First-principles data

r²SCAN+rVV10 run on ZrSnS3Se [P3m1], (0001) plane strained biaxially by +1.5% (remark: doubtful: the result may have an error that comes from the set-up or the analysis) finished: electron effective mass m* = 0.60 mₑ
GGA-PBEsol run on ilmenite-type MgGeO3 [R-3], at 2.5 GPa finished: electron effective mass m* = 0.34 mₑ
GFN1-xTB (tight binding) run on W3MoSe8 [Imm2], -2.25% biaxial strain in the (010) plane, other dimensions held (remark: doubtful) finished: electron effective mass m* = 0.53 mₑ
GGA-PBEsol run on KLaHfZrO6 [F-43m] (remark: doubtful) finished: electron effective mass m* = 2.35 mₑ
r²SCAN run on SnSi6C7 [R3m] finished: electron effective mass m* = 0.44 mₑ
DFT-LDA run on ZnTe finished: electron effective mass m* = 0.09 mₑ [lab value: electron mass = 0.12 m_e (average weighted mass)]
r²SCAN run on α-SnCN2H5I3 [Amm2], +1.5% uniaxial strain along [010] finished: electron effective mass m* = 0.19 mₑ
GGA-PBE run on Sc3InN4 [R-3m], (0001) plane strained biaxially by -0.8% finished: electron effective mass m* = 0.42 mₑ